{"formula": "Mn4Rh2As3", "sg": "Amm2", "xc": "r²SCAN", "particle elongation (Gibbs–Wulff construction)": 1.09, "flatness of the crystal's equilibrium form": 1.07, "area-weighted mean surface energy from the Wulff construction [J m⁻²]": 1.00, "formation energy E_f of 5 nm NPs [eV/atom]": -0.348, "Wulff crystal sphericity": 0.92}
{"formula": "Ti3SnN", "sg": "Cmcm", "xc": "r²SCAN", "particle elongation (Gibbs–Wulff construction)": 1.1, "flatness of the crystal's equilibrium form": 1.08, "fractional area of the dominant set of symmetry-equivalent faces on the Wulff polyhedron [%]": 37, "area-weighted mean surface energy from the Wulff construction [J m⁻²]": 1.763, "formation energy E_f of 5 nm NPs [eV/atom]": -0.864, "Wulff crystal sphericity": 0.93}
{"formula": "ZrVAl", "sg": "Amm2", "xc": "r²SCAN", "particle elongation (Gibbs–Wulff construction)": 1.01, "flatness of the crystal's equilibrium form": 1.08, "area-weighted mean surface energy from the Wulff construction [J m⁻²]": 1.942, "formation energy E_f of 5 nm NPs [eV/atom]": -0.064}
{"formula": "Sb4Te2S", "sg": "R-3m", "xc": "r²SCAN+D4", "particle elongation (Gibbs–Wulff construction)": 1, "flatness of the crystal's equilibrium form": 2.86, "fractional area of the dominant set of symmetry-equivalent faces on the Wulff polyhedron [%]": 56, "area-weighted mean surface energy from the Wulff construction [J m⁻²]": 0.28, "formation energy E_f of 5 nm NPs [eV/atom]": -0.037, "Wulff crystal sphericity": 0.77}
{"formula": "Ti2WIn", "sg": "P4/mmm", "xc": "r²SCAN", "particle elongation (Gibbs–Wulff construction)": 1, "flatness of the crystal's equilibrium form": 1.3, "fractional area of the dominant set of symmetry-equivalent faces on the Wulff polyhedron [%]": 27, "area-weighted mean surface energy from the Wulff construction [J m⁻²]": 2.08, "formation energy E_f of 5 nm NPs [eV/atom]": 0.071, "Wulff crystal sphericity": 0.94}
{"formula": "SmTiO3Cl", "sg": "C2/m", "xc": "r²SCAN+rVV10", "particle elongation (Gibbs–Wulff construction)": 1.02, "flatness of the crystal's equilibrium form": 1.507, "fractional area of the dominant set of symmetry-equivalent faces on the Wulff polyhedron [%]": 41, "area-weighted mean surface energy from the Wulff construction [J m⁻²]": 0.66, "formation energy E_f of 5 nm NPs [eV/atom]": -3.349, "Wulff crystal sphericity": 0.83}
{"formula": "YZr2Sn", "sg": "Cmcm", "xc": "r²SCAN", "particle elongation (Gibbs–Wulff construction)": 1.01, "flatness of the crystal's equilibrium form": 1.72, "fractional area of the dominant set of symmetry-equivalent faces on the Wulff polyhedron [%]": 40, "area-weighted mean surface energy from the Wulff construction [J m⁻²]": 1.20, "formation energy E_f of 5 nm NPs [eV/atom]": -0.276, "Wulff crystal sphericity": 0.87}
{"formula": "Sc4SbTe3", "sg": "I4/mmm", "xc": "r²SCAN+rVV10", "particle elongation (Gibbs–Wulff construction)": 1, "flatness of the crystal's equilibrium form": 1.1, "area-weighted mean surface energy from the Wulff construction [J m⁻²]": 0.60, "formation energy E_f of 5 nm NPs [eV/atom]": -1.128, "Wulff crystal sphericity": 0.83}
{"formula": "MgGe64", "sg": "P-43m", "xc": "r²SCAN+rVV10", "particle elongation (Gibbs–Wulff construction)": 1, "flatness of the crystal's equilibrium form": 1, "area-weighted mean surface energy from the Wulff construction [J m⁻²]": 1.124, "formation energy E_f of 5 nm NPs [eV/atom]": 0.230, "Wulff crystal sphericity": 0.98}
{"formula": "ZnMnO3", "sg": "R-3", "xc": "r²SCAN+U", "particle elongation (Gibbs–Wulff construction)": 1, "flatness of the crystal's equilibrium form": 2.17, "fractional area of the dominant set of symmetry-equivalent faces on the Wulff polyhedron [%]": 36, "area-weighted mean surface energy from the Wulff construction [J m⁻²]": 1.08, "formation energy E_f of 5 nm NPs [eV/atom]": -1.728, "Wulff crystal sphericity": 0.85}
{"formula": "YZn3Ga", "sg": "I4mm", "xc": "r²SCAN+rVV10", "particle elongation (Gibbs–Wulff construction)": 1, "flatness of the crystal's equilibrium form": 1.031, "fractional area of the dominant set of symmetry-equivalent faces on the Wulff polyhedron [%]": 43, "area-weighted mean surface energy from the Wulff construction [J m⁻²]": 1.47, "formation energy E_f of 5 nm NPs [eV/atom]": -0.263, "Wulff crystal sphericity": 0.95}
{"formula": "KCuTe2", "sg": "P4/nmm", "xc": "r²SCAN+rVV10", "particle elongation (Gibbs–Wulff construction)": 1, "flatness of the crystal's equilibrium form": 1, "fractional area of the dominant set of symmetry-equivalent faces on the Wulff polyhedron [%]": 25, "area-weighted mean surface energy from the Wulff construction [J m⁻²]": 0.375, "formation energy E_f of 5 nm NPs [eV/atom]": -0.481, "Wulff crystal sphericity": 0.96}
{"formula": "YCuSb2", "sg": "P4/nmm", "xc": "r²SCAN+rVV10", "particle elongation (Gibbs–Wulff construction)": 1, "flatness of the crystal's equilibrium form": 1.07, "fractional area of the dominant set of symmetry-equivalent faces on the Wulff polyhedron [%]": 20, "area-weighted mean surface energy from the Wulff construction [J m⁻²]": 0.95, "formation energy E_f of 5 nm NPs [eV/atom]": -0.553, "Wulff crystal sphericity": 0.97}
{"formula": "Cs2CrH5", "sg": "P4/mmm", "xc": "r²SCAN+rVV10", "particle elongation (Gibbs–Wulff construction)": 1.14, "flatness of the crystal's equilibrium form": 1, "fractional area of the dominant set of symmetry-equivalent faces on the Wulff polyhedron [%]": 49, "area-weighted mean surface energy from the Wulff construction [J m⁻²]": 0.31, "formation energy E_f of 5 nm NPs [eV/atom]": -0.187, "Wulff crystal sphericity": 0.915}
{"formula": "DyMg2Cr3S8", "sg": "R-3m", "xc": "r²SCAN+rVV10", "remark": "with most of the surface rearranged", "particle elongation (Gibbs–Wulff construction)": 1.02, "flatness of the crystal's equilibrium form": 1, "area-weighted mean surface energy from the Wulff construction [J m⁻²]": 0.85, "formation energy E_f of 5 nm NPs [eV/atom]": -1.295}
{"formula": "MgTa2N4", "sg": "Cmcm", "xc": "r²SCAN+rVV10", "particle elongation (Gibbs–Wulff construction)": 1.027, "flatness of the crystal's equilibrium form": 1.05, "fractional area of the dominant set of symmetry-equivalent faces on the Wulff polyhedron [%]": 30, "area-weighted mean surface energy from the Wulff construction [J m⁻²]": 1.90, "formation energy E_f of 5 nm NPs [eV/atom]": -1.094, "Wulff crystal sphericity": 0.92}
{"formula": "Ba2LaBiO6", "sg": "C2/m", "xc": "r²SCAN+rVV10", "particle elongation (Gibbs–Wulff construction)": 1.06, "flatness of the crystal's equilibrium form": 1.03, "fractional area of the dominant set of symmetry-equivalent faces on the Wulff polyhedron [%]": 26, "area-weighted mean surface energy from the Wulff construction [J m⁻²]": 1.08, "formation energy E_f of 5 nm NPs [eV/atom]": -2.524, "Wulff crystal sphericity": 0.94}
{"formula": "ZnSb2F8", "sg": "C2/m", "xc": "r²SCAN", "particle elongation (Gibbs–Wulff construction)": 1.56, "flatness of the crystal's equilibrium form": 2.3, "fractional area of the dominant set of symmetry-equivalent faces on the Wulff polyhedron [%]": 51, "area-weighted mean surface energy from the Wulff construction [J m⁻²]": 0.17, "formation energy E_f of 5 nm NPs [eV/atom]": -2.459}
{"formula": "tricalcium tungstate", "sg": "P21/c", "xc": "r²SCAN", "particle elongation (Gibbs–Wulff construction)": 1.01, "flatness of the crystal's equilibrium form": 1.05, "fractional area of the dominant set of symmetry-equivalent faces on the Wulff polyhedron [%]": 20, "area-weighted mean surface energy from the Wulff construction [J m⁻²]": 1.17, "formation energy E_f of 5 nm NPs [eV/atom]": -2.940, "Wulff crystal sphericity": 0.945}
{"formula": "Ni3TeSe", "sg": "P21/m", "xc": "r²SCAN+rVV10", "remark": "with most of the surface rearranged", "particle elongation (Gibbs–Wulff construction)": 1.1, "flatness of the crystal's equilibrium form": 1.53, "fractional area of the dominant set of symmetry-equivalent faces on the Wulff polyhedron [%]": 36, "area-weighted mean surface energy from the Wulff construction [J m⁻²]": 0.697, "formation energy E_f of 5 nm NPs [eV/atom]": -0.080}
{"formula": "BiInTe2", "sg": "R3m", "xc": "r²SCAN+rVV10", "particle elongation (Gibbs–Wulff construction)": 1, "flatness of the crystal's equilibrium form": 1.27, "fractional area of the dominant set of symmetry-equivalent faces on the Wulff polyhedron [%]": 30, "area-weighted mean surface energy from the Wulff construction [J m⁻²]": 0.356, "formation energy E_f of 5 nm NPs [eV/atom]": -0.147, "Wulff crystal sphericity": 0.94}
{"formula": "Sr5Ga2Bi", "sg": "I4/mcm", "xc": "r²SCAN+rVV10", "particle elongation (Gibbs–Wulff construction)": 1, "flatness of the crystal's equilibrium form": 1.171, "fractional area of the dominant set of symmetry-equivalent faces on the Wulff polyhedron [%]": 31, "area-weighted mean surface energy from the Wulff construction [J m⁻²]": 0.66, "formation energy E_f of 5 nm NPs [eV/atom]": -0.450, "Wulff crystal sphericity": 0.97}
{"formula": "Zr3PdGa3", "sg": "C2/m", "xc": "r²SCAN", "particle elongation (Gibbs–Wulff construction)": 1.09, "flatness of the crystal's equilibrium form": 1.05, "fractional area of the dominant set of symmetry-equivalent faces on the Wulff polyhedron [%]": 20, "area-weighted mean surface energy from the Wulff construction [J m⁻²]": 1.691, "formation energy E_f of 5 nm NPs [eV/atom]": -0.480, "Wulff crystal sphericity": 0.94}
{"formula": "L12 MnNi3", "sg": "Pm-3m", "xc": "r²SCAN", "particle elongation (Gibbs–Wulff construction)": 1, "flatness of the crystal's equilibrium form": 1, "fractional area of the dominant set of symmetry-equivalent faces on the Wulff polyhedron [%]": 50, "area-weighted mean surface energy from the Wulff construction [J m⁻²]": 2.339, "formation energy E_f of 5 nm NPs [eV/atom]": 0.002, "Wulff crystal sphericity": 0.96}
{"formula": "BiIn2O5", "sg": "C2/c", "xc": "r²SCAN", "particle elongation (Gibbs–Wulff construction)": 1.13, "flatness of the crystal's equilibrium form": 1.031, "fractional area of the dominant set of symmetry-equivalent faces on the Wulff polyhedron [%]": 34, "area-weighted mean surface energy from the Wulff construction [J m⁻²]": 0.73, "formation energy E_f of 5 nm NPs [eV/atom]": -1.381, "Wulff crystal sphericity": 0.92}
{"formula": "gallium telluride", "sg": "I4/mmm", "xc": "r²SCAN+rVV10", "particle elongation (Gibbs–Wulff construction)": 1, "flatness of the crystal's equilibrium form": 1.39, "fractional area of the dominant set of symmetry-equivalent faces on the Wulff polyhedron [%]": 84, "area-weighted mean surface energy from the Wulff construction [J m⁻²]": 0.232, "formation energy E_f of 5 nm NPs [eV/atom]": -0.153, "Wulff crystal sphericity": 0.88}
{"formula": "Sc5HfN4", "sg": "C2/m", "xc": "r²SCAN", "particle elongation (Gibbs–Wulff construction)": 1.02, "flatness of the crystal's equilibrium form": 1.11, "fractional area of the dominant set of symmetry-equivalent faces on the Wulff polyhedron [%]": 60, "area-weighted mean surface energy from the Wulff construction [J m⁻²]": 1.326, "formation energy E_f of 5 nm NPs [eV/atom]": -1.538, "Wulff crystal sphericity": 0.82}
{"formula": "Cu3Se2S", "sg": "Imm2", "xc": "r²SCAN+rVV10", "remark": "with most of the surface rearranged", "particle elongation (Gibbs–Wulff construction)": 1.05, "flatness of the crystal's equilibrium form": 1.01, "fractional area of the dominant set of symmetry-equivalent faces on the Wulff polyhedron [%]": 21, "area-weighted mean surface energy from the Wulff construction [J m⁻²]": 0.617, "formation energy E_f of 5 nm NPs [eV/atom]": -0.117, "Wulff crystal sphericity": 0.96}
{"formula": "kagome Fe3Sn2", "xc": "r²SCAN", "particle elongation (Gibbs–Wulff construction)": 1, "flatness of the crystal's equilibrium form": 1.06, "fractional area of the dominant set of symmetry-equivalent faces on the Wulff polyhedron [%]": 46, "area-weighted mean surface energy from the Wulff construction [J m⁻²]": 1.04, "formation energy E_f of 5 nm NPs [eV/atom]": 0.212, "Wulff crystal sphericity": 0.91}
{"formula": "SnTaO3", "sg": "C2", "xc": "r²SCAN", "remark": "with most of the surface rearranged", "particle elongation (Gibbs–Wulff construction)": 1.11, "flatness of the crystal's equilibrium form": 1.56, "fractional area of the dominant set of symmetry-equivalent faces on the Wulff polyhedron [%]": 22, "area-weighted mean surface energy from the Wulff construction [J m⁻²]": 0.634, "formation energy E_f of 5 nm NPs [eV/atom]": -2.273, "Wulff crystal sphericity": 0.90}
{"formula": "Co3In2O8", "sg": "C2/m", "xc": "r²SCAN", "particle elongation (Gibbs–Wulff construction)": 1.02, "flatness of the crystal's equilibrium form": 1.06, "area-weighted mean surface energy from the Wulff construction [J m⁻²]": 1.313, "formation energy E_f of 5 nm NPs [eV/atom]": -1.361}
{"formula": "Cs2K5Au3", "sg": "Cmc21", "xc": "r²SCAN+rVV10", "particle elongation (Gibbs–Wulff construction)": 1.15, "flatness of the crystal's equilibrium form": 1.174, "Wulff crystal sphericity": 0.95}